First-principles data

r²SCAN with half a core hole predicts that an O atom (neighbours In at 2.04 Å (which has 5 O), In at 2.08 Å (5 O), In at 2.15 Å (6 O)) in amorphous In-Ga-Zn oxide (In:Ga:Zn = 4:2:3) (defect-free, quenched sample 3, rearranged to a lower form, 1 eV broadening, energy scale calibrated to ZnO's measured peak) (remark: such values missed their lab check; a learned potential made the glass) has an oxygen K-edge XAS onset (0.25 Mb cross-section threshold) of 531.14 eV, an E_centroid (O K-edge XAS, 528–548 eV) of 538.19 eV, an oxygen K-edge absorption peak energy (1st of 2 peaks) of 533.4 eV and an O K-edge absorption peak energy (2nd of 2 peaks) of 539.0 eV.
LAK with a full core hole on r²SCAN geometries gives an O atom (neighbours Ga at 1.83 Å (which has 4 O), In at 2.07 Å (6 O), In at 2.13 Å (6 O)) in amorphous form of InGaZnO4 (quenched configuration 8, free of defects, after an energy-lowering rearrangement, broadening width 1 eV, measured ZnO peak used as the energy calibration standard) (remark: such values missed their lab check; a learned potential made the glass) an oxygen K-edge XAS onset (0.25 Mb cross-section threshold) of 531.65 eV, an E_centroid (O K-edge XAS, 528–548 eV) of 538.56 eV, an oxygen K-edge absorption peak energy (1st of 3 peaks) of 532.9 eV, an O K-edge absorption peak energy (2nd of 3 peaks) of 534.9 eV and an O K-edge absorption peak energy (3rd of 3 peaks) of 538.6 eV.
r²SCAN with a full core hole predicts that an O atom (of a hydroxyl; neighbours Zn at 2.02 Å (which has 5 O), Zn at 2.19 Å (4 O), In at 2.21 Å (5 O); H at 0.978 Å; 0.98 Å from the defect) at interstitial H (charge +1; as a hydroxyl; nearest metals Zn at 2.3 Å, Ga at 2.5 Å, In at 2.7 Å, Zn at 2.8 Å and Ga at 3.0 Å) in In-Ga-Zn oxide (amorphous, 1:2:1 metal atomic ratio) (1 eV broadening, energies calibrated against the measured ZnO peak) (remark: such values missed their lab check; a learned potential made the glass; includes a lasting rearrangement of the glass) has an oxygen K-edge XAS onset (0.25 Mb cross-section threshold) of 533.68 eV, an E_centroid (O K-edge XAS, 528–548 eV) of 539.46 eV, an oxygen K-edge absorption peak energy (1st of 2 peaks) of 536.9 eV and an O K-edge absorption peak energy (2nd of 2 peaks) of 546.3 eV.
r²SCAN with half a core hole gives an O atom (of a hydroxyl; neighbours Zn at 1.94 Å (which has 4 O), Zn at 2.03 Å (5 O), Zn at 2.07 Å (4 O); H at 1.020 Å; 1.02 Å from the defect) at interstitial H (charge +1; as a hydroxyl; nearest metals Zn at 2.2 Å, Zn at 2.4 Å, Zn at 2.4 Å, Ga at 2.6 Å and Zn at 2.8 Å) in amorphous In-Ga-Zn oxide (In:Ga:Zn = 1:3:6) (1 eV broadening, energy scale calibrated to ZnO's measured peak) (remark: such values missed their lab check; a learned potential made the glass; includes a lasting rearrangement of the glass) an oxygen K-edge XAS onset (0.25 Mb cross-section threshold) of 533.95 eV, an E_centroid (O K-edge XAS, 528–548 eV) of 540.34 eV, an oxygen K-edge absorption peak energy (1st of 3 peaks) of 537.9 eV, an O K-edge absorption peak energy (2nd of 3 peaks) of 540.9 eV and an O K-edge absorption peak energy (3rd of 3 peaks) of 542.5 eV.
r²SCAN with a full core hole predicts that an O atom (of a hydroxyl; neighbours Zn at 1.99 Å (which has 4 O), Zn at 2.04 Å (5 O), Zn at 2.14 Å (5 O); H at 0.984 Å; 0.98 Å from the defect) at interstitial H (charge +1; as a hydroxyl; nearest metals Zn at 2.3 Å, Zn at 2.4 Å, Zn at 2.4 Å, Zn at 2.6 Å and Zn at 2.7 Å) in In-Ga-Zn oxide (amorphous, 1:1:4 metal atomic ratio) (1 eV broadening, energies calibrated against the measured ZnO peak) (remark: such values missed their lab check; a learned potential made the glass; includes a lasting rearrangement of the glass) has an oxygen K-edge XAS onset (0.25 Mb cross-section threshold) of 533.97 eV, an E_centroid (O K-edge XAS, 528–548 eV) of 539.42 eV, an oxygen K-edge absorption peak energy (1st of 2 peaks) of 537.1 eV and an O K-edge absorption peak energy (2nd of 2 peaks) of 538.3 eV.
r²SCAN with half a core hole gives the mean spectrum of 8 random O atoms in In-Ga-Zn oxide (amorphous, 10:1:1 metal atomic ratio) (pristine, quenched model 1, 1 eV broadening, energies calibrated against the measured ZnO peak) (remark: such values missed their lab check; a learned potential made the glass) an oxygen K-edge XAS onset (0.25 Mb cross-section threshold) of 531.34 eV, an E_centroid (O K-edge XAS, 528–548 eV) of 538.43 eV, an oxygen K-edge absorption peak energy (1st of 2 peaks) of 533.4 eV and an O K-edge absorption peak energy (2nd of 2 peaks) of 538.2 eV.
r²SCAN with a full core hole gives an O atom (neighbours In at 2.09 Å (which has 5 O), In at 2.16 Å (6 O), In at 2.19 Å (6 O); 3.59 Å from the defect) at an O vacancy (charge +2; the missing O was bonded to 2 In and 1 Ga; nearest metals Ga at 2.4 Å, In at 2.6 Å, Ga at 3.2 Å, In at 3.3 Å and Zn at 3.4 Å) in In-Ga-Zn oxide (amorphous, 3:1:2 metal atomic ratio) (1 eV broadening, energies calibrated against the measured ZnO peak) (remark: such values missed their lab check; a learned potential made the glass) an oxygen K-edge XAS onset (0.25 Mb cross-section threshold) of 531.04 eV, an E_centroid (O K-edge XAS, 528–548 eV) of 537.82 eV, an oxygen K-edge absorption peak energy (1st of 2 peaks) of 533.3 eV and an O K-edge absorption peak energy (2nd of 2 peaks) of 538.5 eV.
LAK with a full core hole on r²SCAN geometries gives an O atom (neighbours Ga at 1.87 Å (which has 4 O), Zn at 2.06 Å (4 O), In at 2.16 Å (6 O), In at 2.26 Å (5 O)) in In-Ga-Zn oxide (amorphous, 5:1:6 metal atomic ratio) (pristine, quenched model 2, 1 eV broadening, energies calibrated against the measured ZnO peak) (remark: such values missed their lab check; a learned potential made the glass) an oxygen K-edge XAS onset (0.25 Mb cross-section threshold) of 532.06 eV, an E_centroid (O K-edge XAS, 528–548 eV) of 538.75 eV, an oxygen K-edge absorption peak energy (1st of 2 peaks) of 534.5 eV and an O K-edge absorption peak energy (2nd of 2 peaks) of 538.7 eV.
r²SCAN with half a core hole predicts that an O atom (neighbours Ga at 1.82 Å (which has 4 O), Ga at 1.84 Å (4 O), Zn at 2.25 Å (5 O), Zn at 2.41 Å (5 O)) in In-Ga-Zn oxide (amorphous, 1:3:2 metal atomic ratio) (pristine, quenched model 2, 1 eV broadening, energies calibrated against the measured ZnO peak) (remark: such values missed their lab check; a learned potential made the glass) has an oxygen K-edge XAS onset (0.25 Mb cross-section threshold) of 532.66 eV, an E_centroid (O K-edge XAS, 528–548 eV) of 538.97 eV, an oxygen K-edge absorption peak energy (1st of 3 peaks) of 535.9 eV, an O K-edge absorption peak energy (2nd of 3 peaks) of 538.0 eV and an O K-edge absorption peak energy (3rd of 3 peaks) of 546.5 eV.
LAK with a full core hole on r²SCAN geometries predicts that an O atom (of a hydroxyl; neighbours Ga at 1.94 Å (which has 5 O), Ga at 1.97 Å (5 O); H at 0.968 Å; 0.97 Å from the defect) at interstitial H (charge +1; as a hydroxyl; nearest metals Ga at 2.4 Å, Ga at 2.5 Å, Ga at 3.0 Å, Ga at 3.3 Å and Ga at 3.4 Å) in amorphous form of Ga2O3 (1 eV broadening, energies calibrated against the measured ZnO peak) (remark: such values missed their lab check; a learned potential made the glass) has an oxygen K-edge XAS onset (0.25 Mb cross-section threshold) of 533.62 eV, an E_centroid (O K-edge XAS, 528–548 eV) of 539.48 eV and a position of the only O K-edge absorption peak of 535.5 eV.
r²SCAN with half a core hole predicts that an O atom (neighbours Ga at 1.97 Å (which has 4 O), In at 2.19 Å (5 O), In at 2.24 Å (6 O), In at 2.34 Å (6 O)) in In-Ga-Zn oxide (amorphous, 2:1:1 metal atomic ratio) (pristine, quenched model 2, 1 eV broadening, energies calibrated against the measured ZnO peak) (remark: such values missed their lab check; a learned potential made the glass) has an oxygen K-edge XAS onset (0.25 Mb cross-section threshold) of 531.47 eV, an E_centroid (O K-edge XAS, 528–548 eV) of 538.43 eV, an oxygen K-edge absorption peak energy (1st of 3 peaks) of 533.7 eV, an O K-edge absorption peak energy (2nd of 3 peaks) of 537.9 eV and an O K-edge absorption peak energy (3rd of 3 peaks) of 544.5 eV.
LAK with a full core hole on r²SCAN geometries gives an O atom (neighbours Ga at 1.86 Å (which has 4 O), In at 2.10 Å (5 O), In at 2.27 Å (6 O); 2.73 Å from the defect) at an O vacancy (charge +2; the missing O was bonded to 1 In, 1 Ga and 2 Zn; nearest metals Zn at 2.0 Å, Zn at 2.3 Å, In at 2.6 Å, Ga at 2.9 Å and Ga at 3.2 Å) in In-Ga-Zn oxide (amorphous, 5:1:3 metal atomic ratio) (1 eV broadening, energies calibrated against the measured ZnO peak) (remark: such values missed their lab check; a learned potential made the glass; includes a lasting rearrangement of the glass) an oxygen K-edge XAS onset (0.25 Mb cross-section threshold) of 531.45 eV, an E_centroid (O K-edge XAS, 528–548 eV) of 538.13 eV, an oxygen K-edge absorption peak energy (1st of 4 peaks) of 533.4 eV, an O K-edge absorption peak energy (2nd of 4 peaks) of 537.1 eV, an O K-edge absorption peak energy (3rd of 4 peaks) of 539.3 eV and a 4th peak energy in O K-XANES (of 4 peaks) of 545.9 eV.
r²SCAN with a full core hole predicts that an O atom (of a hydroxyl; neighbours Zn at 2.05 Å (which has 4 O), In at 2.16 Å (6 O), In at 2.16 Å (6 O); H at 1.015 Å; 1.01 Å from the defect) at interstitial H (charge +1; as a hydroxyl; nearest metals Zn at 2.2 Å, Zn at 2.3 Å, In at 2.7 Å, In at 2.7 Å and In at 2.8 Å) in In-Ga-Zn oxide (amorphous, 4:1:1 metal atomic ratio) (1 eV broadening, energies calibrated against the measured ZnO peak) (remark: such values missed their lab check; a learned potential made the glass; includes a lasting rearrangement of the glass) has an oxygen K-edge XAS onset (0.25 Mb cross-section threshold) of 533.28 eV, an E_centroid (O K-edge XAS, 528–548 eV) of 539.76 eV, an oxygen K-edge absorption peak energy (1st of 2 peaks) of 537.9 eV and an O K-edge absorption peak energy (2nd of 2 peaks) of 540.3 eV.
LAK with a full core hole on r²SCAN geometries predicts that an O atom (neighbours Ga at 1.89 Å (which has 5 O), In at 2.11 Å (6 O), In at 2.15 Å (6 O)) in non-crystalline In-Ga oxide of metal composition In:Ga = 3:1 (pristine, quenched model 1, 1 eV broadening, energies calibrated against the measured ZnO peak) (remark: such values missed their lab check; a learned potential made the glass) has an oxygen K-edge XAS onset (0.25 Mb cross-section threshold) of 531.61 eV, an E_centroid (O K-edge XAS, 528–548 eV) of 538.41 eV, an oxygen K-edge absorption peak energy (1st of 2 peaks) of 534.1 eV and an O K-edge absorption peak energy (2nd of 2 peaks) of 537.7 eV.
r²SCAN with half a core hole predicts that an O atom (neighbours Ga at 1.83 Å (which has 5 O), In at 2.09 Å (6 O), In at 2.24 Å (6 O)) in amorphous In-Ga oxide (In:Ga = 1:1) (defect-free, quenched sample 4, 1 eV broadening, energy scale calibrated to ZnO's measured peak) (remark: such values missed their lab check; a learned potential made the glass) has an oxygen K-edge XAS onset (0.25 Mb cross-section threshold) of 531.72 eV, an E_centroid (O K-edge XAS, 528–548 eV) of 538.73 eV, an oxygen K-edge absorption peak energy (1st of 3 peaks) of 534.7 eV, an O K-edge absorption peak energy (2nd of 3 peaks) of 538.4 eV and an O K-edge absorption peak energy (3rd of 3 peaks) of 545.5 eV.
LAK with a full core hole on r²SCAN geometries gives an O atom (neighbours Zn at 1.92 Å (which has 4 O), Zn at 1.95 Å (5 O), Zn at 1.98 Å (4 O), In at 2.09 Å (5 O)) in non-crystalline In-Zn oxide of metal composition In:Zn = 1:1 (pristine, quenched model 3, 1 eV broadening, energies calibrated against the measured ZnO peak) (remark: such values missed their lab check; a learned potential made the glass) an oxygen K-edge XAS onset (0.25 Mb cross-section threshold) of 532.30 eV, an E_centroid (O K-edge XAS, 528–548 eV) of 538.69 eV and a position of the only O K-edge absorption peak of 536.4 eV.